Computed values

1. MgLaNO in Pca2$_1$, orthorhombic, neutral Mg-on-La antisite (Mg$_\text{La}$), 32-atom cell: r2SCAN mean outward shift of the defect site's first shell of neighbours -0.069 Å, largest shift of a host atom 0.386 Å
2. Rh$_5$Pt$_4$ in I4/mmm, tetragonal, (001)-oriented surface, 7.7 Å film: r²SCAN+SOC (remark: doubtful: it includes the strain energy of another functional's geometry) surface energy 2.4 J/m2
3. Mn$_2$Fe$_4$PdPtCo$_4$ in C2/m, monoclinic: r2SCAN density of states within about 0.4 eV of the Fermi level 0.502 states/eV per atom, spin polarisation near the Fermi level -45.97 %, largest spin moment on one atom 3.824 μB, energy of mixing from MnFe2PtCo2 and MnFe2PdCo2 in the Cmmm structure -2.858 meV/atom
4. In$_2$AlNAs$_2$ in P3m1, trigonal, (11-20)-oriented surface, 3.9 Å film: r2SCAN calculated band gap 1.9 eV
5. LiInPb$_2$O$_6$ in R3, rhombohedral, substitutional Hg on the In site (Hg$_\text{In}$), 1 in 4: HSE06 calculated widest gap near the Fermi level 0.629 eV, calculated gap between filled and empty levels 0.499 eV, net spin moment of the cell 1 μB, largest spin moment on one atom 0.150 μB
6. NiTaO$_4$ in I4$_1$md, tetragonal, (110)-oriented surface, 9.3 Å film: HSE06 largest spin moment on one atom 1.029 μB
7. SrCaMgP2 in Cmc21: PBEsol lowest optical phonon at the zone centre (negative if imaginary) 89.40 cm⁻¹
8. AlPSe3 in R3, sheet, 4 layers: r²SCAN+D3(BJ) mean distance to the nearest neighbour 2.365 Å, height between the outermost atoms 22.29 Å, mean spacing of the layers 6.375 Å
9. Zr$_2$Ni$_3$CuGa$_2$ in P3m1, trigonal: PBEsol density of states within about 0.4 eV of the Fermi level 0.593 states/eV per atom
10. Pt$_6$Cu$_5$Sb in Immm, orthorhombic, (001)-oriented surface, 17.8 Å film: HSE03 calculated band gap 0.0 eV
11. Mg$_2$Ir$_3$Sb in P-3m1, trigonal, (10-10)-oriented surface, 15.3 Å film: rev-vdW-DF2 (remark: doubtful: it includes the strain energy of another functional's geometry) surface energy 1.6 J/m2
12. Cu$_4$Si$_2$Te$_5$Se in P1, triclinic: r2SCAN electron effective mass 0.09 m_e
13. Ni$_3$Cu$_3$Al$_2$ in R3m, rhombohedral, substitutional Ag on the Cu site (Ag$_\text{Cu}$) (next to 4 Al, 1 Cu and 3 Ni), 1 in 12: r2SCAN lattice constant a 4.040 Å, lattice constant c 19.85 Å, mean distance from the doped site to its 8 nearest neighbours 2.549 Å, change in volume per atom 1.708 %
14. HfNbMn$_2$ in P4/mmm, tetragonal, (110)-oriented surface, 6.5 Å film: MVS density of states within about 0.2 eV of the Fermi level 0.642 states/eV per atom, spin polarisation near the Fermi level -23.08 %, largest spin moment on one atom 2.990 μB
15. Au3Cu in Pm-3m, Zn substituting for Au, 1 in 24: PET-OMat-S (machine-learned potential) substitution energy -0.4 eV
16. Ba$_2$Ru$_2$AsP in Imma, orthorhombic: HISS density of states within about 0.4 eV of the Fermi level 0.435 states/eV per atom, energy of mixing from BaRuP and BaRuAs in the P4/nmm structure 1.597 meV/atom
17. Ba$_2$Cu$_4$Zn$_5$ in C2/m, monoclinic, (001)-oriented surface, 18.7 Å film: r²SCAN+SOC density of states within about 0.2 eV of the Fermi level 0.476 states/eV per atom
18. Pd$_3$Zn$_2$O$_8$ in C2/m, monoclinic: PBEsol volume 11 Å³/atom
19. Fe-langasite Sr$_3$Fe$_3$Si$_2$NbO$_{14}$, substitutional Ge on the Si site (Ge$_\text{Si}$), 1 in 6: r²SCAN+rVV10 (remark: not the ground state) net spin moment of the cell 45 μB, largest spin moment on one atom 3.892 μB
20. KPbP in P6$_3$mc, hexagonal, (11-20)-oriented surface, 8.3 Å film: SCAN+rVV10 ionization potential 3.2 eV
21. Ti$_2$CoGe in Pmc2$_1$, orthorhombic: MS-B86bl calculated band gap 0.0 eV
22. HfTa$_4$VC$_4$ in P2/m, monoclinic, substitutional N on the C site (N$_\text{C}$) (next to 2 Hf, 3 Ta and 1 V), 1 in 16: HSE06 substitution energy -1.0 eV
23. Rh5Cu in P4/mmm, (110) surface, 7.6 Å film: r2SCAN calculated band gap 0.0 eV
24. Cd$_3$HgS$_2$Se$_2$ in R3m, rhombohedral, (11-20)-oriented surface, 4.2 Å film: LDA calculated band gap 1.8 eV